First-principles data

HCOOH* dissociation to HCOO* + H* at the (10-11) surface of ruthenium was studied in RPBE//rev-vdW-DF2 (remark: not checked against measurements), where its reaction energy (each species adsorbed separately) equals -1.32 eV.
Al on C's site in 3C-SiC (F-43m) was studied in DD-RSH-CAM (remark: this method missed its lab check on levels), where its emission width at 300 K (hole capture at charge -1) equals 0.41 eV.
A C atom (in CH3; bonded to 3 H, and to 3 Mo of the surface) of reacted AlMe3 (split into C2H6Al (on O) and CH3 (on Mo)) on Mo(110), with half a layer of O in threefold hollows (2×1) (coverage 0.89 per nm²) was studied in r2SCAN ΔSCF on r2SCAN+rVV10 geometries (remark: its lab check passed, but had no case like this; other products may be lower), where its core-level C 1s binding energy (from the Fermi level, calibrated to one measured line) equals 283.71 eV.
The reaction [C5H13O2Si]* + Ru(tmm)(CO)3 → [C5H13O2Si]Ru(tmm)(CO)2* + CO (Ru(tmm)(CO)3 = tricarbonyl(trimethylenemethane)ruthenium) at a full inhibitor layer of trimethoxy(propyl)silane (bound by Si(nPr)(OMe)3 + H* → SiC5H13O2* + CH4O; 2.8 per nm²) on amorphous SiO2 with 4.1 OH per nm² (1.45 nm² cell) was studied in rev-vdW-DF2//r2SCAN+rVV10 (remark: not checked against measurements; one patch of a glass that a learned potential made; the slab has a lower form), where its reaction energy (from the separated reactants to the adsorbed products) equals 1.24 eV.
a single gas-phase pair of neutral Mo and Sb atoms (zero of energy at infinitely separated atoms, lowest electronic state obtained) was studied in scalar-relativistic CCSD(T) (remark: not checked against measurements; less sure, as one determinant describes the pair poorly), where its interaction energy (1.6 Å apart) equals 21.95 eV.
Within r²SCAN, a Zn atom (bonded to 4 O; 3.90 Å from the defect) at an O vacancy holding one H (charge -1; as H on metal; the missing O was bonded to 1 Ga and 2 Zn; nearest metals Zn at 1.8 Å, Zn at 2.5 Å, Ga at 2.7 Å, Zn at 3.4 Å and Ga at 3.8 Å) in amorphous InGaZnO4 of low density (5.53 g/cm³) (remark: not checked against measurements; a learned potential made the glass; metals trap two of the electrons, and in HSE06 such forms are almost never as stable as charge +1; without the cell's charged background, about 0.2 eV higher per unit of positive charge; with the core hole its sign may differ) is found to have an initial-state Zn 1s binding-energy shift (relative to its element's mean in the defect-free film) of 0.16 eV and an initial-state Zn 1s binding-energy shift (relative to the same atom without the defect) of 0.30 eV.
cubic carbon (Fd-3m, #227) (under uniaxial strain perpendicular to (100), in-plane lattice parameters fixed) was studied in r²SCAN, where its volume change (at 1.2% tensile strain) equals 1.2 %, its volume change (at 3% tensile strain) equals 3.0 %, its volume change (at 6% tensile strain) equals 6.0 %, its volume change (at 9% tensile strain) equals 9.0 %, its volume change (at 12% tensile strain) equals 12.0 % and its volume change (at 15% tensile strain) equals 15.0 %.
Mg_Ta in orthorhombic tritantalum pentanitride (Cmcm, #63) (Wyckoff position 8f, coordinated by 6 N at 2.09 Å on average) was studied in r²SCAN, where its unpaired electrons (charge +1) equals 0.0, its unpaired electrons (charge 0) equals 1, its unpaired electrons (charge -1) equals 0.0 and its unpaired electrons (charge -3) equals 0.0.
Within GGA-PBEsol, α-PbO2-type TiO2 with 1 Sr for Ti and 1 O vacancy in 16 formula units (lowest arrangement found, stress-free) (remark: the same calculation in r2SCAN+rVV10 missed its lab check; the rutile cell is partly reconstructed; the rutile cell can't hold a distortion that may lower it; the α-PbO2-type cell is partly reconstructed; these methods wrongly put other TiO2 phases below rutile; the α-PbO2-type cell's phonons weren't tested) is found to have an energy relative to the rutile phase of -52.0 meV per formula unit.
Within PBEsol ΔSCF on r2SCAN+rVV10 geometries, an O atom (bonded to O, and to 2 Co of the surface) of intact adsorbed O2 on bare Co(0001) (coverage 1.19 per nm²) (remark: not checked against measurements; at best metastable, as a reacted form is lower) is found to have a core-level O 1s binding-energy shift (relative to O bonded to 2 H in gaseous H2O, after adding the adsorbate-free surface's work function) of -3.74 eV.
Within collision-limit rate theory on PBE0-D3(BJ)//ωB97X-D3(BJ), the gas-phase formation of Cu(NH₂NH) and HCl from CuCl and N₂H₄ by protonolysis (remark: the same calculation in ωB97M-V missed its lab check on rates; no saddle was found, and the real rate may be far lower; the pair may be trapped as a complex) is found to have a log10 of an upper bound on the rate constant in cm³ molecule⁻¹ s⁻¹ (100 °C, high-pressure limit) of -28.6, a log10 of an upper bound on the rate constant in cm³ molecule⁻¹ s⁻¹ (200 °C, high-pressure limit) of -24.4, a log10 of an upper bound on the rate constant in cm³ molecule⁻¹ s⁻¹ (300 °C, high-pressure limit) of -21.7 and a log10 of an upper bound on the rate constant in cm³ molecule⁻¹ s⁻¹ (400 °C, high-pressure limit) of -19.7.
Within ωB97M-V/C-PCM//B3LYP-D4, the aqueous cleavage of the Si-F bond of SiF3-F by HO2⁻ (keeping its O-O bond) (3 further explicit waters, etchant at 1 mol/L, associative path) (remark: this method missed its lab check) is found to have a Gibbs energy of the reactant complex relative to the separated reactants (25 °C) of 25.5 kJ/mol, a Gibbs energy of the first intermediate relative to the separated reactants (adduct, 25 °C) of -89.7 kJ/mol, a Gibbs energy of the second transition state relative to the separated reactants (Si-O forms, 25 °C) of -74.6 kJ/mol, a Gibbs energy of the second intermediate relative to the separated reactants (adduct, 25 °C) of -89.2 kJ/mol, a Gibbs energy of the third transition state relative to the separated reactants (3 H transfers, 25 °C) of -56.4 kJ/mol and a Gibbs energy of the third intermediate relative to the separated reactants (adduct, 25 °C) of -91.2 kJ/mol.